Compound & Symmetry & Functional & Result \\
\hline
tungsten rhodium boride W₃RhB₃ & Cmcm & DFT-r2SCAN & electrons per atom (filled shells, W 5d) 4.9; band centre from the Fermi level (filled shells, W 5d) -3.81 eV; electrons per atom (filled shells, Rh 4d) 8.1; band centre from the Fermi level (filled shells, Rh 4d) -3.99 eV; electrons per atom (filled shells, B 2p) 2.5; band centre from the Fermi level (filled shells, B 2p) -5.53 eV \\
MgGaF6 & Fm-3m & DFT-r2SCAN & elastic constant (C11) 182 GPa; elastic constant (C12) 30.3 GPa; elastic constant (C44) 12.8 GPa \\
nickel tin arsenide Ni₄SnAs₃ & Imm2 & DFT-r2SCAN & electrons per atom (filled shells, Ni 3d) 8.9; band centre from the Fermi level (filled shells, Ni 3d) -2.39 eV; electrons per atom (filled shells, Sn 5s) 1.5; band centre from the Fermi level (filled shells, Sn 5s) -7.83 eV; electrons per atom (filled shells, Sn 5p) 2.6; band centre from the Fermi level (filled shells, Sn 5p) -3.96 eV \\
strontium cerium copper selenide SrCeCuSe₄ & P2₁/m & r²SCAN+rVV10 & band centre from the Fermi level (filled shells, Se 4p) -2.67 eV \\
barium lanthanum gold silicide BaLaAuSi₃ & Fmmm & DFT-r2SCAN & elastic constant (C11) 166 GPa; elastic constant (C12) 41.6 GPa; elastic constant (C13) 45.9 GPa; elastic constant (C22) 109 GPa; elastic constant (C23) 43.3 GPa; elastic constant (C33) 156 GPa \\
Br₆HU & P1̄ & r²SCAN+rVV10 & electron mass (along a) 8.9 m_e \\
thallium magnesium fluoride Tl₂MgF₄ & I4/mmm & DFT-r2SCAN & electrons per atom (filled shells, Tl 6s) 1.8; band centre from the valence band top (filled shells, Tl 6s) -2.25 eV; electrons per atom (filled shells, Tl 6p) 0.5; band centre from the valence band top (filled shells, Tl 6p) -3.12 eV; electrons per atom (filled shells, F 2p) 5.7; band centre from the valence band top (filled shells, F 2p) -2.71 eV \\
RbNa2PuI6 & R3 & r²SCAN+rVV10 & nearest neighbours (Pu–I) 3.11 Å; nearest neighbours (Na–I) 3.14 Å; nearest neighbours (Rb–I) 3.51 Å \\